Computed values

An ordered monolayer of the amine C18H39N (R-NH2 → RNH2*, R = octadecyl) on bare GeO2(110) in the rutile structure (4.2 molecules per nm², 3 per cell) was studied in rev-vdW-DF2 (remark: this kind of calculation missed its lab check; sensitive to the slab's thickness; such tilts were far too large; not every molecule is bonded to the surface), where its mean tilt of the tails from the surface normal equals 42.3 degrees.
The point defect C_i in orthorhombic lead zirconate (in the growth that favours it most, with chemical potentials relative to the elements of -0.09 eV for C) was studied in r2SCAN with HSE06 band edges (remark: a lower state may be missing; not checked against measurements), where its formation energy with Fermi level at valence band top (charge +4) equals -5.45 eV, its formation energy with Fermi level at valence band top (charge +3) equals -2.56 eV, its formation energy with Fermi level at valence band top (charge +2) equals -0.36 eV, its formation energy with Fermi level at valence band top (charge +1) equals 2.55 eV, its formation energy with Fermi level at valence band top (charge 0) equals 4.62 eV and its formation energy with Fermi level at valence band top (charge -1) equals 6.90 eV.
Within PBE0-D3(BJ)//ωB97X-D3(BJ), the gas-phase protolysis SiCl(CH3)3 + CH3CH2OH → SiCl(CH3)2(OCH2CH3) + CH4 (remark: the same calculation in ωB97M-V missed its lab check on activation energies) is found to have an activation enthalpy at 298 K (from separated reactants, singlet path) of 149.3 kJ/mol.
The Ti_Hf–Ca_Hf pair in monoclinic hafnium oxide [P21/c] (charge -1, spin 1/2, about C1 symmetry, nucleus: O with 1 Ti at 1.87 Å, 1 Hf at 2.12 Å and 1 Ca at 2.53 Å, 2.16 Å from the atom with the most spin) was studied in hybrid DFT (HSE06) (remark: this charge is never the stable one), where its net p spin on the atom (in its PAW sphere) equals 0.344 electrons.
An O atom (bonded to 2 In and 2 Ga; 3.65 Å from the defect) at interstitial H (charge -1; as a hydroxyl; nearest metals Zn at 2.3 Å, In at 2.5 Å, Zn at 2.6 Å, In at 2.8 Å and In at 2.8 Å) in amorphous InGaZnO_x (In/Ga/Zn molar ratio 2/1/3) was studied in DFT (r2SCAN) (remark: such values missed their lab check; a learned potential made the glass; it may ionize in a larger cell; metals trap two of the electrons, and in HSE06 such forms are almost never as stable as charge +1), where its quadrupole coupling C_Q of ¹⁷O equals 2.56 MHz and its field-gradient asymmetry η equals 0.66.
gaseous C5F12 (name: perfluoropentane) was studied in binary-encounter-Bethe (BEB) theory on G0W0 levels//ωB97X-D3(BJ) (remark: not checked against measurements), where its total electron-impact ionization cross section at 15 eV equals 0.0756 Å², its total electron-impact ionization cross section at 20 eV equals 1.74 Å², its total electron-impact ionization cross section at 30 eV equals 7.64 Å², its total electron-impact ionization cross section at 50 eV equals 15.0 Å², its total electron-impact ionization cross section at 70 eV equals 18.5 Å² and its total electron-impact ionization cross section at 100 eV equals 20.3 Å².
Al on Si's site next to Sc on Si's site in 4H-SiC [P63mc] (4H polytype, charge -1, spin 1/2, on the hexagonal site of Si and the quasi-cubic site of Si, about Cs symmetry, nucleus: C with 2 Si at 1.83 Å, 1 Al at 1.99 Å and 1 Sc at 2.14 Å, with the most spin) was studied in r2SCAN on HSE06 geometries, where its net spin on the atom (in its Voronoi cell) equals 0.574 electrons.
Within r2SCAN+rVV10, the band of the antisymmetric C-H stretch of CH2 bonded to two C (mixed with the antisymmetric C-H stretch of CH2 bonded to C and Si; one mode per cell) at the reacting site after the step Si-H* + Si(nPr)(OMe)3 → Si-Si(nPr)(OMe)2* + MeOH on Si(100)-(2×1) with the dangling bond of each dimer atom saturated by H (1.2 nm² cell) (remark: not checked against measurements; the product may have lower forms) is found to have an infrared intensity (per cell, field normal to the surface) of 0.7 km/mol.
Within harmonic transition-state theory on optB88-vdW//rev-vdW-DF2, the reaction Ni(Me-amd)* → Ni* + Me-amd* on Al-terminated Ni2Al3(10-11) (Me-amd: N,N'-dimethylacetamidinate) (remark: the same calculation in rev-vdW-DF2 missed its lab check on barriers) is found to have a log10 of the forward rate constant in s⁻¹ (200 °C) of 6.6, a log10 of the forward rate constant in s⁻¹ (300 °C) of 7.7, a log10 of the forward rate constant in s⁻¹ (400 °C) of 8.4 and a log10 of the backward rate constant in s⁻¹ (300 °C, per site at unit coverages) of 5.2.
Within r2SCAN+rVV10, one H2 molecule in a-Zr2Al2O7 (at one cell's lowest site, centred 2.38 Å from the nearest atom of the undisturbed glass, closest contact H to O 2.11 Å, at rest) (remark: a learned potential made the glass; for the intact gas, which may also react with the glass) is found to have a harmonic wavenumber of the guest with the glass held still (highest mode) of 4220 cm-1, a harmonic wavenumber of the guest with the glass held still (2nd highest mode) of 710 cm-1, a harmonic wavenumber of the guest with the glass held still (3rd highest mode) of 600 cm-1, a harmonic wavenumber of the guest with the glass held still (4th highest mode) of 540 cm-1, a harmonic wavenumber of the guest with the glass held still (5th highest mode) of 400 cm-1 and a harmonic wavenumber of the guest with the glass held still (6th highest mode) of 360 cm-1.
the gas-phase reaction TaCl4(O2CH) → TaCl4 + O2CH was studied in CCSD(T)//PBE0-D3(BJ) (remark: not checked against measurements; a large T1 diagnostic; the program warned about an electronic state), where its bond dissociation enthalpy at 298 K equals 419.8 kJ/mol.
Within DFT (LDA), a bilayer van der Waals heterostructure of MgCl2 on ZrS2 in the antiparallel AbC BaC configuration (sites lettered from the bottom, anions in capitals, strained to a common lattice) (remark: not checked against measurements) is found to have an energy relative to AbC AcB stacking of 12.24 meV per unit cell, an interlayer spacing between the facing atomic planes of 2.994 Å, an electrostatic potential step (vacuum above minus below) of 88.1 mV, an interlayer shear mode of rigid layers of 15.5 cm-1 and an interlayer breathing mode of rigid layers of 40.9 cm-1.